DFT results

DFT-r2SCAN predicts that a Si dangling bond (backed by three Si, a centre of the Pb family) near the interface of model 3 of the SiO2/Si(001) interface (0.9 Å into the Si from interface 1, total charge +1, reaction: Si-F → bare Si + F in a nearby bond) (remark: one path at one site in one model; not checked against measurements) has an energy of the final state relative to the neutral passivated site alone and a hole at the valence edge of Si of 1.72 eV.